DFT results

Compound  Symmetry  Case  measured  Functional  Remark  Mean electron mass [electron masses]
Li2VNbO6  R-3  -  -  PBE+U  doubtful  0.60
monoclinic Nb2O5 (diniobium pentoxide)  P2/m  uniaxial strain ε = -2% along [010]  unstrained Nb2O5 (phase not stated): electron mass = 3 m_e (density-of-states)  PBEsol  -  0.92
AlSe (aluminium monoselenide)  -  2D sheet, at the lattice parameters of GaSe  -  r2SCAN+SOC  -  0.49
monoclinic ordered In0.5Al0.5BN2  Pm  biaxial ε_∥ = +3%, (010) plane  -  r2SCAN  -  0.29